| Compound | Symmetry | Case | Theory | Remark | Result |
|---|---|---|---|---|---|
| isolated Rh adatom on Ir(111) | - | - | r2SCAN+rVV10 | - | distance to the nearest Ir atom (at its lowest site) 2.48 Å; height above the clean surface's outermost atom (at its lowest site) 1.90 Å; Bader charge (at its lowest site) 0.10 e; magnitude of its Hirshfeld spin moment (at its lowest site) 0.59 μB; energy in the hcp hollow less that in the fcc hollow -0.016 eV |
| wurtzite ZnO | P6$_{3}$mc | ($\mathrm{H_{i}}$ + $\mathrm{V_{Zn}}$) complex, ground-state configuration in each charge state | HSEsol | not checked against measurements | relaxation volume (charge -1, Fermi level at the valence band top) -1.1 Å³; relaxation volume (charge -1, Fermi level at the conduction band bottom) -3.4 Å³; slope of the formation energy with tensile biaxial strain in the (001) plane (charge -1, Fermi level at the valence band top) 23 meV/%; slope of the formation energy with tensile strain under uniaxial stress along [100] (charge -1, Fermi level at the valence band top, minimum over orientations) -1 meV/%; slope of the formation energy with tensile strain under uniaxial stress along [100] (charge -1, Fermi level at the valence band top, maximum over orientations) 10 meV/% |
| SiClF2 adsorbed on Si-terminated TaSi2(10-12) | - | - | rev-vdW-DF2 | this method missed its lab check | formation energy (against HF(g), SiH4(g), HCl(g) and H2(g)) -4.05 eV |
| AlBrCl2 adsorbed on Al-terminated γ-TiAl(110) | - | - | optB88-vdW//rev-vdW-DF2 | the same calculation in rev-vdW-DF2 missed its lab check on binding energies | harmonic free energy of adsorption at 10 Pa (200 °C) -0.72 eV; harmonic free energy of adsorption at 10 Pa (300 °C) -0.45 eV; harmonic free energy of adsorption at 10 Pa (400 °C) -0.19 eV |
| methylated a-SiO$_{2}$ (SiOCH model) with 2.8 Si-CH$_{3}$ and 1.4 OH per nm² | - | reaction O-H* + RuCpEt(CO)2 → O-RuEt(CO)2* + CpH (RuCpEt(CO)2 = dicarbonyl(cyclopentadienyl)(ethyl)ruthenium), in-plane cell area 1.45 nm², pressure of the gas 10 Pa | transition-state theory on optB88-vdW//r2SCAN+rVV10 | r2SCAN+rVV10 missed its lab check on sticking probabilities; one patch of a glass that a learned potential made; the slab may have a lower form | log10 of the net rate per site in s⁻¹, ignoring competing reactions (150 °C) -7.3; log10 of the net rate per site in s⁻¹, ignoring competing reactions (250 °C) -5.3; log10 of the net rate per site in s⁻¹, ignoring competing reactions (350 °C) -4.0; log10 of the net rate per site in s⁻¹, ignoring competing reactions (450 °C) -3.3 |
| clean TiN (100) facet | - | reaction Ru(EtCp)2 → C14H17Ru* + H* (by C-H scission, on the surface's metal atoms; Ru(EtCp)2 = bis(ethylcyclopentadienyl)ruthenium) at a full inhibitor layer of hexamethyldisilazane (bound by SiMe3(NHSiMe3) → Si2C6H18N* + ½ H2; 1.7 per nm²), less one molecule per cell,, lateral cell area: 1.78 nm² | optB88-vdW//r2SCAN+rVV10 | not checked against measurements; its electronic state is in doubt; other bonds change too | reaction energy (from the separated reactants to the adsorbed products) -0.45 eV |
| vapor-phase elimination of atomic O from V(O)H to give VH | - | - | B2GP-PLYP-D3(BJ)//ωB97X-D3(BJ) | not checked against measurements | bond dissociation energy at 0 K 6.54 eV |
| adsorbate-free Cu(111) | - | Hf atom (bonded to 4 Cl, and to 4 Cu of the surface) of intact adsorbed HfCl4, surface coverage 1.14 nm⁻² | r2SCAN on r2SCAN+rVV10 geometries | - | Bader charge of Hf (ground state) 2.13 e; Bader charge of Hf (with the core hole, counting its charge) 1.80 e; adsorbate's gain of Bader electrons with the core hole (which overstates the charge transfer) 1.11 |
| polar orthorhombic (Pca21) ZrO2 with Mg on 3.12% of the cation sites and compensating vacancies on 1.56% of the O sites | - | (001) film at +3% biaxial strain, one quasi-random Zr31MgO63 cell, lowest unconstrained path found for polarization reversal in 32 formula units | r2SCAN | not checked against measurements; the path passes a structure below both polar states; its saddle is one of uniform reversal | switching barrier 8.3 meV per formula unit |
| the gas-phase dissociative ionization e⁻ + ReI5 → ReI4 + I⁺ + 2 e⁻ | - | - | ωB97M-V//ωB97X-D3(BJ) | not checked against measurements; far from the other functionals; includes a large, rough spin-orbit shift | thermochemical threshold energy at 0 K 11.53 eV |
| SnO$_{2}$:P (P42/mnm, 6.25% of the Sn sublattice, [P] = 1.7×10²¹ cm⁻³) | - | periodically repeated neutral dopants, lattice constants fixed at the undoped r2SCAN values, no SOC | HSE06 on r2SCAN geometries | not checked against measurements | shift on doping of the lowest level into which the valence band edge splits -0.385 eV; spectral weight of the lowest level into which the valence band edge splits 8 %; shift on doping of the second-lowest level into which the valence band edge splits 0.142 eV; spectral weight of the second-lowest level into which the valence band edge splits 87 % |
| clean ruthenium (0001) surface | - | reaction RuO4 → RuO4* (between the inhibitors) at a full inhibitor layer of butanal (bound by butanal → C4H7O* + ½ H2; 3.8 per nm²), in-plane cell area 1.57 nm², pressure of the gas 10 Pa | transition-state theory on r2SCAN+rVV10 | not checked against measurements; from a constrained structure, not a true saddle; the adsorbed precursor is ionized, so this holds only at about one per cell; the inhibitors move aside, over an unknown barrier; the top may be a constrained point on the way into the layer; with estimated vibrations | log10 of the net rate per site in s⁻¹, ignoring competing reactions (150 °C) 4.3; log10 of the net rate per site in s⁻¹, ignoring competing reactions (250 °C) 4.2; log10 of the net rate per site in s⁻¹, ignoring competing reactions (350 °C) 4.0 |